compound & space group & functional & remark & highest-frequency Γ mode without LO–TO splitting [cm-1] \\
\hline
SbB3As4 & P-4m2 & LDA & without LO-TO splitting & 739 \\